When Pt_Cu in Ti-Cu-Al compound Ti₂CuAl₃ (space group P3m1, no. 156) (substituted fraction x = 1/4) is calculated with PET-MAD-S 1.6 (machine-learned potential), the substitution energy E_sub is -1.84 eV.
We ran PBEsol on Au substituting for Ni in Mg2Sc3Ni3 (space group P63/mcm) (1 in 12) and found that its substitution energy E_sub is -0.85 eV.
We ran r2SCAN on Ga_Zn (next to 3 S and 1 Se) in S2 Se1 Zn3 (space group P6₃mc, no. 186) (substituted fraction x = 1/24) (remark: doubtful) and found that its substitution energy E_sub is 1.71 eV.
When C substituting for N (5-fold site) in Nb4N5 (space group I4/m) (1 in 20) is calculated with SevenNet-l3i5 (machine-learned potential), the substitution energy E_sub is 1.57 eV.
We ran r2SCAN on Cd_Fe (site 2 of 2) in 6H-BaFeO₃ (substituted fraction x = 1/6) and found that its substitution energy E_sub is 2.70 eV.
When Nb_Fe in hcp iron (substituted fraction x = 1/36) is calculated with SevenNet-l3i5 (machine-learned potential) (remark: doubtful: it relaxed to a cell whose proportions differ from the given one's by over 8%), the substitution energy E_sub is -0.15 eV.
When Ga_Zn in Cd1 Se1 Te1 Zn1 (space group Pmn2₁, no. 31) (substituted fraction x = 1/8) is calculated with LDA (remark: doubtful: it includes the strain energy of another functional's geometry), the substitution energy E_sub is 0.82 eV.
We ran PBEsol on Au_Ni (12-fold site) in Zr-Ni compound ZrNi₁₂ (space group C2/m, no. 12) (substituted fraction x = 1/24) (remark: doubtful: it relaxed to a cell whose proportions differ from the given one's by over 8%) and found that its substitution energy E_sub is 0.47 eV.
When Cd substituting for Zn in Tl2ZnSnSe4 (space group I-42m) (1 in 4) is calculated with OFR2 (remark: doubtful: it includes the strain energy of another functional's geometry), the substitution energy E_sub is 0.09 eV.
We ran r2SCAN+SOC on V substituting for Nb (14-fold site) in Nb6CP2 (space group C2/m) (1 in 18) and found that its substitution energy E_sub is 0.55 eV.
We ran PBEsol on Sn_Zn in Fe-Zn-Al compound Fe₂ZnAl (space group I4/mmm, no. 139) (substituted fraction x = 1/9) and found that its substitution energy E_sub is 0.94 eV.
We ran r2SCAN on Al_Sn in La-Ir-Sn compound La₅Ir₂Sn (space group Fmmm, no. 69) (substituted fraction x = 1/4) and found that its substitution energy E_sub is 1.52 eV.
When Nb_Ti in titanium iridium boride (Ti₂Ir₆B) (space group Fm3̄m, no. 225) (substituted fraction x = 1/8) is calculated with PBEsol, the substitution energy E_sub is 0.81 eV.
When Sn_Ti in zirconium titanium hydride (ZrTi₂H₄) (space group Fd3̄m, no. 227) (substituted fraction x = 1/16) is calculated with r2SCAN, the substitution energy E_sub is -0.53 eV.
When Mg_Bi (11-fold site) in Au-Ag-In-Bi compound Au₄AgIn₃Bi₂ (space group P3m1, no. 156) (substituted fraction x = 1/6) is calculated with PBEsol, the substitution energy E_sub is -0.79 eV.
We ran PET-OMat-S (machine-learned potential) on Hg_In (site 2 of 2) in thallium indium iodide (TlIn₄I₅) (space group C2/m, no. 12) (substituted fraction x = 1/12) and found that its substitution energy E_sub is 0.67 eV.